Simulation summary

formula, space group, method, remark, heat of formation [eV per atom]
monoclinic Al4Ga2N3P3, "Cm, #8", AM05, doubtful: it includes the strain energy of another functional's geometry, -0.63
monoclinic Cu6Pd2Pt, "C2/m, #12", hybrid DFT (HSE06), doubtful: it includes the strain energy of another functional's geometry, -0.16
UPdAs2, P4/nmm, hybrid DFT (HSE06), doubtful: it includes the strain energy of another functional's geometry, -1.00
tetragonal CoFeRu2, "P4/mmm, #123", PET-OMat-S (machine-learned potential), -, 0.17
tetragonal BeCu2GeTe4, "I-4, #82", PET-OMAD-S+D3(BJ) (machine-learned potential), -, -0.04
stannite Cu2CdGeSe4, I-42m, WC, -, -0.32
orthorhombic Cd2SnO4 (cadmium stannate), "Fddd, #70", AM05, doubtful: it includes the strain energy of another functional's geometry, -1.14
tetragonal Li2RbTe2Tl, "P4mm, #99", DFT (PBEsol), -, -0.84
orthorhombic C3Ge4Si6Zr, "Imm2, #44", PET-OMAD-S (machine-learned potential), -, 0.17
Mg2Pt9Ni, P4/mmm, DFT (r2SCAN), -, -0.44
orthorhombic C4Hf5O, "Immm, #71", BLYP, doubtful: it includes the strain energy of another functional's geometry, -1.42
cubic perovskite BaNbO3, Pm-3m, LAK, -, -3.08